Formula, Space group, Method, Hole effective mass along the b axis [m_e], mh* (∥ a) [m_e]
AgK2Se6U2, C2/m, r2SCAN+rVV10, 0.57, 3.8